compound  space group  case  theory  remark  result
LuLaO₃  #156  -2.4% biaxial strain in the (0001) plane  DFT-PBE  doubtful  shortest Lu nearest-neighbour distance 2.155 Å; largest Lu–ligand distance in the first coordination shell 2.184 Å
LuYLa₂O₆  #156  at 6 GPa  DFT-PBE  doubtful  shortest Lu nearest-neighbour distance 2.173 Å
perovskite CrLuO₃  -  at 3 GPa  DFT-PBEsol  not the ground state; doubtful  shortest Lu nearest-neighbour distance 2.157 Å